amorphous Ga-Zn oxide (Ga:Zn = 5:1), O atom (neighbours Ga at 1.85 Å (which has 4 O), Ga at 1.86 Å (3 O), Ga at 1.89 Å (4 O); 2.87 Å from the defect) at an O vacancy holding one H (charge 0; as H on metal; the missing O was bonded to 3 Ga; nearest metals Ga at 1.6 Å, Ga at 1.7 Å, Ga at 2.3 Å, Ga at 3.3 Å and Ga at 3.4 Å) | DFT (r2SCAN) (remark: not checked against measurements; a learned potential made the glass; this form is never the stable one in HSE06) | ¹⁷O Fermi contact term: -51.5 MHz | smallest-magnitude principal value of the ¹⁷O hyperfine tensor: -46.4 MHz | principal value of A(¹⁷O) with the second-largest magnitude: -46.7 MHz | principal value of A(¹⁷O) with the largest magnitude: -61.6 MHz